Simulation summary

Al6AsN4P (P3m1) was studied in DFT (PBEsol), where its density of electronic states g(E) within roughly 0.4 eV on either side of the Fermi level equals 0.145 states/eV per atom.
Within rMGGAC, NbO2Sr (R-3m) is found to have a density of electronic states g(E) within roughly 0.4 eV on either side of the Fermi level of 0.437 states/eV per atom.
Within SCAN, COZr2 (P4mm) (fixed Zr2CN cell) is found to have a density of electronic states g(E) within roughly 0.4 eV on either side of the Fermi level of 0.303 states/eV per atom.
Within MVS, MgInGa4S8 (F-43m) is found to have a density of electronic states g(E) within roughly 0.4 eV on either side of the Fermi level of 0.175 states/eV per atom.
Ga2PtZr (Cmcm) was studied in HISS, where its density of electronic states g(E) within roughly 0.4 eV on either side of the Fermi level equals 0.290 states/eV per atom.
Co2MnMo (P4/mmm) was studied in AM05, where its density of electronic states g(E) within roughly 0.4 eV on either side of the Fermi level equals 0.910 states/eV per atom, its spin polarization near EF equals 1.04 % and its maximum local spin moment equals 1.333 Bohr magnetons.
Within DFT (PBEsol), CdIn6Y3Zn2 (C2/m) (under uniaxial strain of +1% in the [010] direction) is found to have a density of electronic states g(E) within roughly 0.4 eV on either side of the Fermi level of 0.361 states/eV per atom, an E(ε) − E(0) of 0.730 meV/atom and a longitudinal stress in uniaxial tension (+) or compression (−) of 1.043 GPa.
Within HISS+SOC, C4Hf2Ta3V (C2) is found to have a density of electronic states g(E) within roughly 0.4 eV on either side of the Fermi level of 0.246 states/eV per atom and an E_mix (ref. HfV2C2 and HfTa2C2, both Immm) of 27.36 meV/atom.
CuAl2-type Ta2Ni (I4/mcm) was studied in hybrid DFT (HSE06), where its density of electronic states g(E) within roughly 0.4 eV on either side of the Fermi level equals 0.672 states/eV per atom.
Within r²SCAN+SOC, TaNbPt2Pd8 (C2/m) (+1.5% uniaxial strain along [100]) is found to have a density of electronic states g(E) within roughly 0.4 eV on either side of the Fermi level of 0.596 states/eV per atom.
Within DFT (PBEsol), O3-NaTiO2 (R-3m) is found to have a density of electronic states g(E) within roughly 0.4 eV on either side of the Fermi level of 0.475 states/eV per atom.
Within DFT (r2SCAN), W3Fe (R-3m) is found to have a density of electronic states g(E) within roughly 0.4 eV on either side of the Fermi level of 0.535 states/eV per atom and a maximum local spin moment of 2.517 Bohr magnetons.
AlCTa2 (Cm) was studied in rev-vdW-DF2, where its density of electronic states g(E) within roughly 0.4 eV on either side of the Fermi level equals 0.309 states/eV per atom.
Within DFT (PBEsol), Cu3Li (Pm-3m) is found to have a density of electronic states g(E) within roughly 0.4 eV on either side of the Fermi level of 0.299 states/eV per atom.
Within rev-vdW-DF2, B8Lu3Sc (P6/mmm) is found to have a density of electronic states g(E) within roughly 0.4 eV on either side of the Fermi level of 0.288 states/eV per atom.
Within vdW-DF, NbPd8Zr3 (C2/m) is found to have a density of electronic states g(E) within roughly 0.4 eV on either side of the Fermi level of 0.517 states/eV per atom.